{"compound": "Nb(110) with 0.8 F per nm² on its terrace", "system": "etch step *NbF + *F → NbF2(g) (the Nb is an adatom, and takes F from the terrace), 1.23 nm² cell", "method": "rev-vdW-DF2//r2SCAN+rVV10", "remark": "not checked against measurements; the open-shell product is less sure", "reaction energy to the separated products [eV]": 4.16, "E_des of the gaseous product [eV]": 4.59}
{"compound": "loss of SiCl₃ from cyclo[CH(SiCl₃)CHCHCHCH](a) to give Cp(a) + SiCl₃(a) on tetragonal-phase MoSi₂ (Si-terminated (112) surface)", "method": "rev-vdW-DF2", "remark": "not checked against measurements; the surface itself rearranges", "reaction energy at infinite separation of the adsorbed species [eV]": -0.08}
{"compound": "the reaction cyclo[CH(SiCl3)CHCHCHCH]* → cyclo[CH(SiCl2)CHCHCHCH]* + Cl* on Ni/Si-terminated NiSi(111)", "method": "optB88-vdW//rev-vdW-DF2", "remark": "not checked against measurements", "reaction energy at infinite separation of the adsorbed species [eV]": -1.05}
{"compound": "SiOCH, modeled as methylated amorphous SiO₂ with 2.8 Si-CH₃ and 1.4 OH per nm²", "system": "reaction AlH3(NMe3) → AlH3* + NMe3 (AlH3(NMe3) = trihydrido(trimethylamine)aluminium), surface cell area 1.45 nm²", "method": "HSE06-D3(BJ)//r2SCAN+rVV10", "remark": "not checked against measurements; one patch of a glass that a learned potential made; the slab may have a lower form", "reaction energy with the products still adsorbed, referenced to the separated reactants [eV]": -0.16, "reaction energy from the separated reactants to the separated products [eV]": 0.37, "by-product desorption energy [eV]": 0.53}
{"compound": "otherwise clean Si(001)-(2×1) with rebonded SB step edges", "system": "reaction H* + H* → H2(g) (recombinative desorption) at the two atoms of the upper terrace's last dimer (Ge-H and Ge-H), 4.73 nm² supercell", "method": "RPBE//r2SCAN+rVV10", "remark": "not checked against measurements; a structure isn't fully relaxed; the steps were kept buckled, though a level form with spins is lower in some methods", "reaction energy to the separated products [eV]": 0.76, "ΔEr to the adsorbed product state, prior to desorption [eV]": 0.77, "product desorption energy [eV]": -0.01}
{"compound": "otherwise H-covered Si(001)-2×1, strained by −3.0% in its plane", "system": "reaction Cl* + H* → HCl(g) (recombinative desorption) with one atom from each of two neighbouring top atoms that aren't dimerised (SiH-Cl and SiH-H), 2.22 nm² cell", "method": "r2SCAN+rVV10", "remark": "not checked against measurements", "reaction energy to the separated products [eV]": 0.85, "ΔEr to the adsorbed product state, prior to desorption [eV]": 0.72, "product desorption energy [eV]": 0.13}
{"compound": "dissociation of adsorbed CH₂CNHC into adsorbed CH₂CNC and H on Rh(111)", "method": "RPBE//rev-vdW-DF2", "remark": "not checked against measurements", "reaction energy at infinite separation of the adsorbed species [eV]": -0.02}
{"compound": "dissociation of adsorbed AlH(CH₃)Cl into AlH(CH₃)* and Cl* on Al-terminated RuAl(100)", "method": "rev-vdW-DF2", "remark": "this method puts whole depositions too far uphill", "reaction energy at infinite separation of the adsorbed species [eV]": 0.58}
{"compound": "the reaction MoNI3* + H* → MoNI2* + HI* on Mo/N-terminated β-Mo2N(001)", "method": "r2SCAN+rVV10//rev-vdW-DF2", "remark": "this method puts whole depositions too far uphill; the program warned about an electronic state", "reaction energy at infinite separation of the adsorbed species [eV]": 2.03}
{"compound": "a-SiC:H (42 at.% H, Si₄₀C₄₄H₆₀)", "system": "reaction Si-Si + H2 → Si-H + H-Si of one molecule with one Si-Si bond, at one representative 2.41 Å bond, attacked Si coordinated to 3 C and 1 Si, leaving Si coordinated to 3 C and 1 Si at 100°, 104° and 118° to that bond", "method": "PBE0-D3(BJ) on r2SCAN+rVV10 geometries", "remark": "the same calculation in r2SCAN+rVV10 missed its lab check on reaction energies; the glass is a bond-switching model", "energy of the product minus that of the free molecule plus the empty glass [eV]": 0.06}
{"compound": "amorphous Ta₂O₅ with 4.7 OH groups per square nanometer and the Mo(CO)₅ adsorbate left when Mo(CO)₆ reacts and CO leaves", "system": "reaction Mo(CO)5* + H2 → Mo(CO)4(H2)* + CO, surface cell area 1.27 nm²", "method": "rev-vdW-DF2//r2SCAN+rVV10", "remark": "not checked against measurements; one patch of a glass that a learned potential made; the reference surface relaxed to a lower form; the slab has a lower form", "reaction energy with the products still adsorbed, referenced to the separated reactants [eV]": 0.69, "reaction energy from the separated reactants to the separated products [eV]": 0.88, "by-product desorption energy [eV]": 0.19}
{"compound": "dissociation of adsorbed CH₃NH into CH₂NH* and H* on Si-terminated CoSi₂(111)", "method": "optB88-vdW//rev-vdW-DF2", "remark": "not checked against measurements", "reaction energy at infinite separation of the adsorbed species [eV]": 0.48}
{"compound": "bare Mo(110)", "system": "reaction Mo(CO)6 → Mo(CO)5* + CO* at a full inhibitor layer of butanoic acid (bound by nPrCOOH → C4H7O* + O* + ½ H2; 3.9 per nm²), 1.54 nm² cell", "method": "rev-vdW-DF2//r2SCAN+rVV10", "remark": "not checked against measurements; the inhibitors move aside, over an unknown barrier", "reaction energy with the products still adsorbed, referenced to the separated reactants [eV]": 0.17}
{"compound": "the reaction AlHCl* → AlCl* + H* on Al-terminated γ-TiAl(110)", "method": "optB88-vdW//rev-vdW-DF2", "remark": "this method puts whole depositions too far uphill", "reaction energy at infinite separation of the adsorbed species [eV]": -0.47}
{"compound": "dissociation of adsorbed CCN into adsorbed C2 and N on Ru(101̄5)", "method": "r2SCAN+rVV10//rev-vdW-DF2", "remark": "not checked against measurements", "reaction energy at infinite separation of the adsorbed species [eV]": -1.01}
{"compound": "bare tungsten(110)", "system": "reaction HfCp(NMe2)3 → C11H22HfN3* + H* (by C-H scission; HfCp(NMe2)3 = (cyclopentadienyl)tris(dimethylamido)hafnium) at a full inhibitor layer of trimethoxy(propyl)silane (bound by Si(nPr)(OMe)3 → SiC5H13O2* + CH2O* + ½ H2; 2.0 per nm²), surface cell area 1.48 nm²", "method": "rev-vdW-DF2//r2SCAN+rVV10", "remark": "not checked against measurements; a product has no bond to the surface, and might desorb; the inhibitors move aside, over an unknown barrier", "reaction energy with the products still adsorbed, referenced to the separated reactants [eV]": 0.16}